crystal, space group, case, functional, remark, result, expt.
Sc3S4, I4/mmm, -, r²SCAN, -, mass density 3.17 g/cm³; energy relative to competing phases 49 meV atom⁻¹; atomization energy per atom 5.58 eV atom⁻¹; density of states at the Fermi level 0.26 per eV per atom, -
lanthanum zinc titanate, P2_1/c, -, r²SCAN+rVV10, -, shear modulus 75 GPa; tensile modulus 196 GPa, -
Ta10Si6N, Pmma, no spin, r²SCAN, -, formation energy -0.7 eV atom⁻¹, -
Ca2Hg7, P-3m1, (0001) surface, RPBE, "on (0001), C nearest to Hg, O to Ca", "activation barrier E_a for dissociating gaseous CO2 on the surface, calculated with the RPBE functional 2.194 eV; transition-state energy E_TS for dissociative adsorption of CO2 with the RPBE functional 2.19 eV", -
ScGaO3, P63cm, Ru on Sc's site, "r²SCAN, against HSE06's band edges", -, "donor depth below E_c 1.92 eV; acceptor ionization energy 3.98 eV; trap depth of the deepest defect level, relative to the nearest band edge 1.92 eV", -
Hf2N, P42/mnm, (111) surface, "BEEF-vdW, on RPBE's structures", -, H adsorption energy (BEEF-vdW) -1.13 eV, -
Hf2Ag, I4/mmm, -, GGA-PBEsol, -, mass density 12.92 g/cm³; energy relative to competing phases -35 meV atom⁻¹; density of states at the Fermi level 0.41 per eV per atom, -
Dy1 O6 Ru1 Sr2, C2/m, -, r²SCAN+rVV10, -, DOS effective mass of electrons m_de 1.93 mₑ; hole density-of-states effective mass 6.54 mₑ; closest approach in energy of the next band to the lowest conduction band in the vicinity of the CBM 0.42 eV; m*_e along the lightest axis 0.62 mₑ; effective electron mass m_n* in the direction of largest mass 1.20 mₑ; splitting between the spin-up and spin-down conduction band minima 0.00 eV, -
Bi8Se3, R-3m, -, r²SCAN+D4, -, atomic volume 33 Å³ per atom, -
As6 Ca5 Sn2, Pbam, start: r²SCAN, GW (G0W0@r²SCAN), -, theoretical E_g 1.0 eV, -
B4 Dy1 Mo1, Pbam, -, HSE, 4f levels left out, theoretical E_g 0.5 eV, -
B2 Co6 Ge1, Immm, -, r²SCAN, -, mass density 8.59 g/cm³; energy relative to competing phases 64 meV atom⁻¹; atomization energy per atom 5.04 eV atom⁻¹; density of states at the Fermi level 0.69 per eV per atom, -
Mg2CdSeS2, Cmc21, -, r²SCAN, -, bulk modulus B 56 GPa, -
GST-124, R-3m, -, HSE06+D3, -, formation energy -0.1 eV atom⁻¹, "formation enthalpy -79.14 kJ/mol (layered tetradymite-like, 298 K, silver-saturated, extrapolated from 455-505 K, EMF of galvanic cells)"
hexagonal Laves phase YRu2(21-30) surface, -, -, r²SCAN+rVV10, -, surface energy γ 2.3 J/m2, -
Fe13 Ge2, P-1, -, r²SCAN, -, formation energy 0.0 eV atom⁻¹, -
ytterbium dodecaboride(111) surface, Fm-3m, -, r²SCAN+rVV10, -, surface energy γ 3.4 J/m2, -
F7 Sm1 Sn1, P2_1/c, -, r²SCAN, -, mass density 4.88 g/cm³; energy relative to competing phases -61 meV atom⁻¹, -
Gd2ZrO5, P21/c, (21-1) surface, r²SCAN, -, VBM depth below vacuum 6.1 eV, -
Al4 Cu1 Gd1, Cmcm, -, r²SCAN, -, formation energy -0.4 eV atom⁻¹, -
Mn1 O8 Sn2 Sr2(100) surface, C2/m, -, r²SCAN+rVV10, -, surface energy γ 1.0 J/m2, -
S1 Sb3 Sc5(10-10) surface, P6_3/mcm, slab: large, RPBE, -, energy of oxygen adsorption with the revised Perdew–Burke–Ernzerhof (RPBE) functional -2.95 eV, -
Pb3 S4 Sr1, Cmmm, -, r²SCAN+rVV10, -, atomic volume 27 Å³ per atom, -
Ag1 In1 Mg2 Se4(001) surface, Cm, -, r²SCAN, -, surface energy γ 0.4 J/m2, -
Au2 Nb1 Ta2, I4/mmm, -, r²SCAN, -, shear modulus 70 GPa; tensile modulus 188 GPa, -
Ga1 Nb5 Sn2(210) surface, I4/mcm, -, r²SCAN, -, work function 3.9 eV, -
Ba1 Bi2 Li2, P4/nmm, -, r²SCAN+rVV10, -, mass density 6.79 g/cm³; energy relative to competing phases -22 meV atom⁻¹; atomization energy per atom 2.95 eV atom⁻¹; density of states at the Fermi level 0.39 per eV per atom, -
Fe1 Hg12 Mg3 S16, I-43m, -, r²SCAN+rVV10, -, formation energy -0.5 eV atom⁻¹, -
Li1 Mg4 O16 P4 Sc1, P-1, -, "r²SCAN+U, scaled to measurement", -, Mn²⁺ emission energy (r2SCAN+U) 1.68 eV, -
Sb2 Sr1(10-2) surface, P2_1/m, -, r²SCAN+rVV10, -, surface energy γ 0.5 J/m2, -
Hf1 N5 Sc4, Immm, neutral missing N atom, r²SCAN, -, total magnetic moment difference (cell with one vacancy minus perfect cell) 0.00 μB, -
Cd2 O3 Zn1, Imm2, -, r²SCAN, -, r2SCAN-calculated ε_inf 7.31, -